We ran r2SCAN on Y$_2$Ru$_2$O$_7$ in Fd$\bar{3}$m, cubic (bands: r2scan) and found that its frontier d-electron bandwidth W is 2.01 eV, its magnitude of the largest tight-binding hopping matrix element of the frontier d bands is 0.243 eV and its energy spread of the frontier d-orbital levels is 0.22 eV. When SrCuF4 in I4/mcm (bands: r2scan) is calculated with r2SCAN, the frontier d-electron bandwidth W is 0.33 eV, the magnitude of the largest tight-binding hopping matrix element of the frontier d bands is 0.027 eV and the energy spread of the frontier d-orbital levels is 0.00 eV. We ran r2SCAN on YMoO$_3$ in Pnma, orthorhombic (bands: r2scan) and found that its frontier d-electron bandwidth W is 2.22 eV, its magnitude of the largest tight-binding hopping matrix element of the frontier d bands is 0.292 eV and its energy spread of the frontier d-orbital levels is 0.23 eV.